Calculated properties

Co3MgNb2Sb3 [Cc]
functional: r²SCAN
dE_g/dP: 4.0 meV/GPa
theoretical slope of Eg versus the natural logarithm of volume: -0.58 eV
theoretical hydrostatic deformation potential of the lowest direct gap (dE/d ln V): -0.66 eV
modulus of hydrostatic compression: 146 GPa

Ga5Rh6Ta [Cmmm]
functional: r²SCAN
enthalpy of formation: -0.70 eV per atom